| formula | system | theory | result |
|---|---|---|---|
| the reactant complex of the gas-phase ligand exchange Rh(CH2CHCH2)(CO)2 + AlCl3 → RhCl(CO)2 + Al(CH2CHCH2)Cl2 | singlet | ωB97X-D3(BJ) | distance between the Rh and C atoms whose bond is broken in the reaction 2.16 Å; MBO of the Rh–C bond that breaks in the reaction 1.75; distance between the Al and Cl atoms whose bond is broken in the reaction 2.12 Å; MBO of the Al–Cl bond that breaks in the reaction 1.11; Rh–Cl distance (bond formed in the reaction) 3.60 Å; Mayer bond order of the Rh–Cl bond formed in the reaction 0.04 |
| the gas-phase ligand exchange Rh(CH2CHCH2)(CO)2 + Al(CH3)3 → Rh(CH3)(CO)2 + Al(CH2CHCH2)(CH3)2 | - | ωB97X-D3(BJ) | R_Rh–C (reacting bond in reactant 1) 2.17 Å; Mayer bond order (MBO) of the reactive Rh–C bond in the first reactant 1.51; q(Rh) (Hirshfeld, reactant 1) 0.16 e; length of the aluminum–carbon bond that reacts in the second reactant 1.96 Å; Mayer bond order of the reacting Al-C bond in the second reactant 1.05; aluminum partial charge in reactant 2 (Hirshfeld scheme) 0.59 e |